Calculated properties

[RPBE//r²SCAN+rVV10] ZnF2(110), reaction Zn* + F* + Al(CH3)3(g) → Zn(CH3)* + AlF(CH3)2(g) at a top Zn atom (originally bonded to 5 F), 1.65 nm² cell (remark: not checked against measurements): reaction energy of the ligand's uptake = -0.65 eV
[r²SCAN+rVV10] m-HfO2(-111), clean surface, reaction Hf* + CF3COOH(g) → Hf(CF3COO)* + H* (on O) at a top Hf atom (originally bonded to 6 O), 1.31 nm² surface cell (remark: not checked against measurements): reaction energy of the ligand's uptake = -3.07 eV